Computed values

hybrid DFT (HSE06) predicts that a Te dopant on an O site in monoclinic HfO2 (charge -1, spin 1/2, on the O site with 3 Hf at a mean 2.08 Å, about C1 symmetry, nucleus: Hf with 7 O at 2.05 to 2.28 Å, 5.45 Å from the atom with the most spin) has a Voronoi spin population of the atom of 0.005 electrons and an integrated d spin density inside the atomic PAW sphere of 0.004 electrons. DD-PBE0 on HSE06 geometries gives an Au dopant on a Ga site in GaN (charge 0, spin 1, about Cs symmetry, nucleus: Ga with 4 N at 1.93 to 1.95 Å, 3.32 Å from the atom with the most spin, mean of 2 alike) (remark: the ground state is unsure) a Voronoi spin population of the atom of 0.000 electrons. hybrid DFT (HSE06) predicts that a Ga dopant on a Hf site adjacent to an Y dopant on a Hf site in ordered Hf0.5Zr0.5O2 (space group Pc, No. 7) (polar orthorhombic phase, Hf and Zr in alternate (001) planes, charge -1, spin 1/2, about C1 symmetry, nucleus: Hf with 7 O at 2.05 to 2.24 Å, 3.64 Å from the atom with the most spin) (remark: a lower, rearranged state exists) has a Voronoi spin population of the atom of -0.002 electrons and an integrated d spin density inside the atomic PAW sphere of -0.002 electrons. PBEsol on HSE06 geometries predicts that Au on Mg's site in MgO (space group Fm-3m) (charge +2, spin 1/2, about D4h symmetry, nucleus: Au with 6 O at 2.02 to 2.21 Å, part of the defect and with the most spin) has a Voronoi spin population of the atom of 0.364 electrons. DD-PBE0 on HSE06 geometries gives Te on P's site next to a vacancy of Ga in zinc-blende GaP (space group F-43m) (charge +1, spin 3/2, about C3v symmetry, nucleus: P with 4 Ga at 2.35 to 2.38 Å, 6.68 Å from the atom with the most spin, mean of 3 alike) (remark: the ground state is unsure) a Voronoi spin population of the atom of 0.015 electrons. r2SCAN on HSE06 geometries gives a substitutional Au impurity adjacent to a substitutional Te impurity in Si (charge +1, spin 1, about C3v symmetry, nucleus: Si with 3 Si at 2.32 to 2.34 Å and 1 Au at 2.40 Å, 2.4 Å from the atom with the most spin, mean of 3 alike) (remark: the ground state is unsure) a Voronoi spin population of the atom of 0.243 electrons. DD-PBE0 on HSE06 geometries predicts that a Ta dopant on a Si site in 4H-CSi (4H polytype, charge 0, spin 1/2, on the quasi-cubic site of Si, about C1 symmetry, nucleus: Si with 4 C at 1.87 to 1.90 Å, 3.21 Å from the atom with the most spin) (remark: not fully relaxed) has a Voronoi spin population of the atom of 0.024 electrons. r2SCAN on HSE06 geometries predicts that a substitutional Bi impurity adjacent to a substitutional S impurity in Ge (at the measured lattice, charge 0, spin 1/2, about Cs symmetry, nucleus: Ge with 3 Ge at 2.43 to 2.45 Å and 1 Bi at 2.72 Å, 6.18 Å from the atom with the most spin) (remark: this charge is never the stable one; sensitive to the k-mesh) has a Voronoi spin population of the atom of 0.025 electrons. PBEsol on HSE06 geometries gives interstitial W in zinc-blende SiGe (space group F-43m) (an ordered alloy, charge +1, spin 1/2, about C3v symmetry, nucleus: W with 4 Si at 2.44 to 2.52 Å and 6 Ge at 2.79 to 2.87 Å, part of the defect and with the most spin) (remark: sensitive to the k-mesh) a Voronoi spin population of the atom of 0.128 electrons. r2SCAN on HSE06 geometries predicts that a F dopant on an O site adjacent to a Ga dopant on a Zr site in m-O2Zr (charge -1, spin 1/2, on the O site with 3 Zr at a mean 2.09 Å, about C1 symmetry, nucleus: F with 2 Zr at 2.09 to 2.21 Å, part of the defect, 2.43 Å from the atom with the most spin) (remark: this charge is never the stable one) has a Voronoi spin population of the atom of 0.043 electrons. r2SCAN on HSE06 geometries gives a Mg dopant on a Si site adjacent to the Li interstitial in α-quartz O2Si (space group P3_221, No. 154) (charge +1, spin 1, about C2 symmetry, nucleus: Si with 4 O at 1.60 to 1.63 Å, 3.69 Å from the atom with the most spin, mean of 2 alike) (remark: the ground state is unsure) a Voronoi spin population of the atom of -0.001 electrons. PBEsol on HSE06 geometries predicts that Ga on Sn's site next to In on Sn's site in rutile SnO2 (space group P42/mnm) (charge -1, spin 1/2, about Cs symmetry, nucleus: Sn with 6 O at 2.05 to 2.09 Å, 3.61 Å from the atom with the most spin) has a Voronoi spin population of the atom of -0.001 electrons. r2SCAN on HSE06 geometries predicts that a Tc dopant on a Si site in β-N4Si3 (charge +1, spin 1, about Cs symmetry, nucleus: Si with 4 N at 1.72 to 1.73 Å, 3.0 Å from the atom with the most spin, mean of 2 alike) has a Voronoi spin population of the atom of 0.012 electrons. hybrid DFT (HSE06) predicts that a Mo dopant on an Al site in AlN (charge 0, spin 1/2, about Cs symmetry, nucleus: Mo with 5 N at 1.98 to 2.63 Å, part of the defect and with the most spin) (remark: the ground state is unsure) has a Voronoi spin population of the atom of 0.793 electrons, an integrated s spin density inside the atomic PAW sphere of 0.003 electrons, a p-orbital spin population in the atom's PAW sphere of -0.003 electrons and an integrated d spin density inside the atomic PAW sphere of 0.689 electrons. PBEsol on HSE06 geometries predicts that a Sn dopant on an Y site in bixbyite O3Y2 (charge 0, spin 1/2, on the Y site with 6 O at a mean 2.28 Å, about S6 symmetry, nucleus: Y with 6 O at 2.25 to 2.33 Å, 3.51 Å from the atom with the most spin, mean of 6 alike) (remark: this charge is never the stable one) has a Voronoi spin population of the atom of 0.009 electrons. hybrid DFT (HSE06) predicts that C on N's site next to C on N's site in Si2N2O (space group Cmc21) (charge -1, spin 1/2, about C1 symmetry, nucleus: Si with 1 O at 1.64 Å, 2 N at 1.74 to 1.75 Å and 1 C at 1.76 Å, 4.47 Å from the atom with the most spin) has a Voronoi spin population of the atom of 0.017 electrons, an integrated s spin density inside the atomic PAW sphere of 0.002 electrons, a p-orbital spin population in the atom's PAW sphere of 0.005 electrons and an integrated d spin density inside the atomic PAW sphere of 0.005 electrons.